Calculated properties

Crystal & Case & Functional & Remark & Result \\
\hline
amorphous SiO2 with 4.1 OH per nm² & reaction OH* + Si(OH)(OtBu)3 → C12H27O4Si* + H2O (Si(OH)(OtBu)3 = tris(tert-butoxy)(hydroxy)silane) at a full inhibitor layer of (dimethylamino)trimethylsilane (bound by SiMe3(NMe2) + H* → SiC3H9* + C2H7N; 2.8 per nm²), less one molecule per cell,, 1.45 nm² cell & optB88-vdW//r2SCAN+rVV10 & not checked against measurements; one patch of a glass that a learned potential made; the slab has a lower form & transition-state energy (relative to the separated reactants) 0.27 eV; activation barrier (from the adsorbed state) 1.56 eV; shift of the transition-state energy by the inhibitor (inhibited less uninhibited surface, each at its best site) 0.60 eV; reaction energy (from the separated reactants to the adsorbed products) -0.34 eV; reaction energy (from the separated reactants to the separated products) 0.00 eV \\
amorphous HfO2 surface with an OH density of 6.7 nm⁻² & reaction [C3H4F3S]* + Hf(NMe2)4 → NMe2* + [C3H4F3S]Hf(NMe2)3 (Hf(NMe2)4 = tetrakis(dimethylamido)hafnium) at a full inhibitor layer of CF3C2H4SH (bound by CF3C2H4SH + OH* → C3H4SF3* + H2O; 3.3 per nm²), 1.19 nm² surface unit cell & r2SCAN+rVV10 & not checked against measurements; from a constrained structure, not a true saddle; one patch of a glass that a learned potential made & transition-state energy (relative to the separated reactants) 0.64 eV; activation barrier (from the adsorbed state) 1.44 eV \\